* SiH4 adsorbed on OH-terminated amorphous SiO2 (4.1 OH nm⁻²), molecularly adsorbed at 0.69 per nm²: CCSD(T)-corrected RPA+rSE//r²SCAN+rVV10 (remark: not checked against measurements; one small patch, and a learned potential made the glass; the surface is metastable, as it has a lower form) binding energy to the surface (negative if bound) -0.29 eV
* adsorbed HfCl4 on β-Si3N4(10-10) with surface densities of 4.5 nm⁻² NH2 and 4.5 nm⁻² NH, molecularly adsorbed at 0.76 per nm²: RPA@PBEsol//r²SCAN+rVV10 (remark: not checked against measurements) binding energy to the surface (negative if bound) -1.99 eV
* Si2H6 adsorbed on Mo(110) precovered with 7.1 F per nm², 1.12 nm² cell: optB88-vdW//rev-vdW-DF2 (remark: the same calculation in rev-vdW-DF2 missed its lab check on clean surfaces; the layer rearranges into a higher form than its reference, and a lower one may exist; an adsorbate has partly split; an adsorbed state may be short-lived; it may split as it lands) ΔE_ads (negative for stable adsorption) -2.15 eV
* AlH(CH3)Br adsorbed on the Al/Sc-terminated Al3Sc(111) surface: optB88-vdW//rev-vdW-DF2 (remark: the same calculation in rev-vdW-DF2 missed its lab check; some starts fell apart, so it may be short-lived) ΔE_ads (negative for stable adsorption) -1.78 eV, energy of formation from Al(s), HBr(g), CH4(g) and H2(g) -2.01 eV
* Al(C2H5)2F adsorbed on the Al/Ni-terminated NiAl(110) surface: r²SCAN+rVV10//rev-vdW-DF2 (remark: the same calculation in rev-vdW-DF2 missed its lab check) ΔE_ads (negative for stable adsorption) -1.67 eV, energy of formation from Al(s), CH4(g), HF(g) and H2(g) 0.15 eV
* CH3C(CH2)NH2 adsorbed on θ-CuAl2(001) with Al termination: RPBE//rev-vdW-DF2 (remark: the same calculation in rev-vdW-DF2 missed its lab check) ΔE_ads (negative for stable adsorption) -0.92 eV, E_form (ref. CH4(g), NH3(g), H2(g)) 2.73 eV
* CoCp(CO)2 adsorbed on bare Si(100), with buckled dimers (p(2×2)), molecularly adsorbed at 0.85 per nm²: ωB97M-V//r²SCAN+rVV10 (remark: the same calculation in r2SCAN+rVV10 missed its lab check; partly dissociated, with a bond stretched by over 18%) binding energy to the surface (negative if bound) -2.08 eV
* GaBr3 adsorbed on hydroxylated α-Al2O3(0001), with 15.3 bridging OH per nm², coverage 0.73 per nm², intact: rev-vdW-DF2//r²SCAN+rVV10 (remark: not checked against measurements; counts from the monomer, though the vapour can be largely dimers) binding energy to the surface (negative if bound) -1.74 eV
* OH adsorbed on bare bixbyite-structured Y2O3(111), molecularly adsorbed at 0.52 per nm²: ωB97M-V//r²SCAN+rVV10 (remark: not checked against measurements) binding energy to the surface (negative if bound) -2.39 eV
* CH3C(CH2)OH adsorbed on Ru(10-15): optB88-vdW//rev-vdW-DF2 (remark: the same calculation in rev-vdW-DF2 missed its lab check) ΔE_ads (negative for stable adsorption) -1.93 eV, E_form (ref. CH4(g), H2O(g), H2(g)) 1.38 eV
* MoO2Cl2 adsorbed on Si-terminated Mo3Si(110): RPBE//rev-vdW-DF2 (remark: the same calculation in rev-vdW-DF2 missed its lab check) ΔE_ads (negative for stable adsorption) -0.97 eV, energy of formation from Mo(s), HCl(g), H2O(g) and H2(g) -1.71 eV
* CO2 adsorbed on Ni/Si-terminated NiSi(010) (axes b < a < c): rev-vdW-DF2 (remark: this method missed its lab check) ΔE_ads (negative for stable adsorption) -1.03 eV, E_form (ref. H2O(g), CH4(g), H2(g)) 0.96 eV